Calculated properties

At the r²SCAN level, monoclinic Li2Cr2TiS6 in No. 12 shows an electron effective mass m* of 3.20 m0.

According to r²SCAN, cubic RhPtP in No. 216 has a 400–700 nm absorption cross section per volume of a sphere in water in the small-particle limit of 17 μm²/μm³ and a 700–1350 nm absorption cross section per volume of a sphere in water in the small-particle limit of 5.5 μm²/μm³.

According to r²SCAN, RbSi in P-43n has a bulk modulus K of 16 GPa.

At the r²SCAN+rVV10 level, monoclinic InGeF5 in No. 12 shows an average atomic basin volume of indium from Bader analysis of 11.0 Å³, an average atomic basin volume of germanium from Bader analysis of 15.8 Å³ and an average atomic basin volume of fluorine from Bader analysis of 15.8 Å³.

At the r²SCAN level, Pt8Si in I4/mmm (remark: metallic, and in good metals electrons carry most of the heat) shows a ratio of bulk to shear moduli (K/G) of 5.55, a longitudinal sound velocity of 4.11 km/s, a transverse sound velocity of 1.56 km/s, a Debye sound velocity vD of 1.77 km/s, a Debye temperature TD of 215 K and a minimal lattice thermal conductivity (k_min) of 0.66 W m-1 K-1.

According to r²SCAN+U, monoclinic Sr2SnVO6 in No. 14 has a magnetization of 0.094 T.

At the HSE level, rhombohedral K6CoF8 in No. 166 shows a computed band gap Eg of 4.6 eV.

According to r²SCAN, monoclinic AgCrZrS4 in No. 8 has a volume of 20 Å3/atom.

According to HSE, trigonal CsNaNpF6 in No. 163 has a computed direct band gap of 4.23 eV.

At the r²SCAN shifted to the HSE06 gap+SOC level, orthorhombic BiCuTe2 in No. 62 shows a RI (long-wavelength limit) of 4.78, an electronic part of the relative permittivity (εel) of 22.9, a RI at 589 nm of 4.44, a double refraction at long wavelengths of 0.806, an optical anisotropy Δn (589 nm) of 0.428 and a lowest photon energy with direct absorption coefficient α_dir ≥ 1 μm⁻¹ of 0.68 eV.

At the r²SCAN level, Zr3ZnAl3 in C2/m shows a shortest Zn–Al distance of 2.52 Å, a dNN(Al–Al) of 2.59 Å, a shortest Zr–Zn distance of 2.84 Å and a shortest Zr–Al distance of 2.85 Å.

According to r²SCAN+rVV10, triclinic C15H15N3O5S in No. 2 has a computed band gap Eg of 4.0 eV.